r2SCAN+rVV10 shifted to the HSE06 gap gives triclinic C11H11NO5 in P-1, no. 2 an absorption threshold for vertical transitions at α = 1 μm⁻¹ of 3.83 eV, a theoretical absorption onset energy minus bandgap of 0.06 eV, an absorption threshold for vertical transitions at α = 10 μm⁻¹ of 3.83 eV, an absorption coefficient at 589 nm from direct transitions of 0.00 per μm and a photovoltaic efficiency limit of a 0.5 μm film from direct optical transitions of 0.2 %.
r²SCAN predicts that Na2Si3O7·H2O in P21/c has a bulk modulus of 42 GPa.
r2SCAN+rVV10 predicts that monoclinic Nb2WSe2S4 in Cm, no. 8 has a V/N of 20.0 Å³/atom.
r²SCAN predicts that hexagonal ScMn3Si2 in P6/mmm, no. 191 has a Sc-3d N(EF) per eV per Sc atom of 0.50, a Mn-3d N(EF) per eV per Mn atom of 0.53 and a Si-3p N(EF) per eV per Si atom of 0.13.
r2SCAN+rVV10 predicts that orthorhombic BaMnS2 in Pnma, no. 62 has an EFG Vzz (Ba) of 2.99 ×10²¹ V/m², a quadrupole asymmetry parameter for barium of 0.44, a magnitude of CQ(Ba) of 17.1 MHz, a highest zero-field quadrupole resonance frequency of the Ba nuclei of 8.81 MHz, an EFG Vzz (Mn) of 1.58 ×10²¹ V/m² and a quadrupole asymmetry parameter for manganese of 0.61.
r²SCAN gives RbNaF2 in P4/nmm an EFG Vzz (Rb) of 0.072 ×10²¹ V/m², a quadrupole asymmetry parameter for rubidium of 0.00, a magnitude of CQ(Rb) of 0.233 MHz, a highest zero-field quadrupole resonance frequency of the Rb nuclei of 0.117 MHz, an EFG Vzz (Na) of 0.59 ×10²¹ V/m² and a quadrupole asymmetry parameter for sodium of 0.00.
r²SCAN gives trigonal NiAuSn2 in P-3m1, no. 164 a DOS(EF) (with SOC) of 0.47 per eV per atom.
r²SCAN gives tetragonal Hf2ZrGa2 in P4/mbm, no. 127 a total magnetic moment per atom of 0.00 Bohr magnetons per atom.
r2SCAN+U+rVV10 shifted to the HSE06 gap predicts that triclinic CsMnSn2Cl8 in P-1, no. 2 has a n∞ of 1.97, an electronic contribution to the dielectric constant of 3.89, a refractive index at 589 nm of 2.03, an optical anisotropy Δn in the long-wavelength limit of 0.159, a birefringence Δn at 589 nm of 0.235 and an absorption threshold for vertical transitions at α = 1 μm⁻¹ of 1.83 eV.
r²SCAN predicts that monoclinic Dy2(SO3)2(SO4)·2H2O in C2/c, no. 15 has a number of electrons in occupied 2p states per O atom of 4.9 and a VBM-referenced center of mass of the occupied O 2p partial DOS of -3.44 eV.
r2SCAN+rVV10 gives orthorhombic BiPaCl2F6 in Pmmn, no. 59 a theoretical energy gap of 2.49 eV.
r²SCAN predicts that TmMn12 in I-4m2 (remark: metallic, and in good metals electrons carry most of the heat) has a ratio of bulk to shear moduli (K/G) of 1.09, a speed of sound (longitudinal) of 4.73 km/s, a vt of 3.04 km/s, a Debye velocity of 3.34 km/s, a θ_Debye of 397 K and a theoretical minimum κL of 0.96 W/m·K.
r2SCAN+rVV10 predicts that Cs2KPaSe4 in P2/m has an electron mass parallel to the b-axis of 2.8 mₑ and an electron effective mass along [101] of 22 mₑ.
r²SCAN predicts that trigonal PbAs2O6 in P-31m, no. 162 has an energy spacing of the two uppermost valence bands of 1.31 eV.
r²SCAN gives BaRuInGa2 in P4/mmm a Ba-5d N(EF) per eV per Ba atom of 1.05, a Ru-4d N(EF) per eV per Ru atom of 0.79, an In-5s N(EF) per eV per In atom of 0.004, an In-5p N(EF) per eV per In atom of 0.33, a Ga-4s N(EF) per eV per Ga atom of 0.006 and a Ga-4p N(EF) per eV per Ga atom of 0.24.
r²SCAN predicts that monoclinic Au3Zn7 in C2/m, no. 12 has an elastic stiffness constant C44 of 31.2 GPa, an elastic stiffness constant C55 of 21.3 GPa, an elastic stiffness constant C66 of 34.2 GPa, an elastic stiffness constant C15 of 7.7 GPa, an elastic stiffness constant C25 of 9.8 GPa and an elastic stiffness constant C35 of -7.4 GPa.
r2SCAN shifted to the HSE06 gap gives tetragonal RbLa2Ti2NbO10 in P4mm, no. 99 an absorption threshold for vertical transitions at α = 1 μm⁻¹ of 4.29 eV, a theoretical absorption onset energy minus bandgap of 0.96 eV, an absorption threshold for vertical transitions at α = 10 μm⁻¹ of 4.87 eV, an absorption coefficient at 589 nm from direct transitions of 0.00 per μm and a photovoltaic efficiency limit of a 0.5 μm film from direct optical transitions of 0.2 %.
r²SCAN gives PrNdCu2O2S2 in P4mm a DOS effective mass md* of the conduction band of 0.40 mₑ, an effective conduction band density of states (300 K) of 6.3e+18 cm⁻³, a splitting between the lowest and second-lowest conduction bands of 0.21 eV, an effective mass (holes) of 1.3 mₑ, an effective hole mass for density of states calculations of 2.8 mₑ and an effective valence band density of states (300 K) of 1.2e+20 cm⁻³.
r²SCAN gives MgAg2Zn2Ga2 in C2/m a volume-normalised absorption cross-section of a small spherical particle in water over 400–700 nm of 8.9 μm²/μm³ and a volume-normalised absorption cross-section of a small spherical particle in water over 700–1350 nm of 2.1 μm²/μm³.
r2SCAN+rVV10 predicts that C26H48N2O4 in P-1 has a DOS effective mass md* of the conduction band of 7.8 mₑ, an effective conduction band density of states (300 K) of 5.5e+20 cm⁻³, a splitting between the lowest and second-lowest conduction bands of 1.00 eV, an effective mass (holes) of 33 mₑ, an effective hole mass for density of states calculations of 14 mₑ and an effective valence band density of states (300 K) of 1.3e+21 cm⁻³.
r2SCAN+U gives monoclinic Co3Nb(PO4)4 in Pm, no. 6 a total magnetic moment per atom of 0.00 Bohr magnetons per atom.
r2SCAN shifted to the HSE06 gap gives cubic ThCoSb in F-43m, no. 216 a n∞ of 4.19, an electronic contribution to the dielectric constant of 17.5, a refractive index at 589 nm of 6.38, an absorption threshold for vertical transitions at α = 1 μm⁻¹ of 1.80 eV, a theoretical absorption onset energy minus bandgap of 0.66 eV and an absorption threshold for vertical transitions at α = 10 μm⁻¹ of 1.92 eV.
r²SCAN gives tetragonal CeInOSe2 in P4/nmm, no. 129 a Ce-5d N(EF) per eV per Ce atom of 0.053, a Ce-4f N(EF) per eV per Ce atom of 2.36, an In-5s N(EF) per eV per In atom of 0.25, an In-5p N(EF) per eV per In atom of 0.039, an O-2p N(EF) per eV per O atom of 0.064 and a Se-4p N(EF) per eV per Se atom of 0.15.
r²SCAN gives V2Ni3Ge in P63/mmc a d(log moment)/d(log volume) of 1.22 and a K of 197 GPa.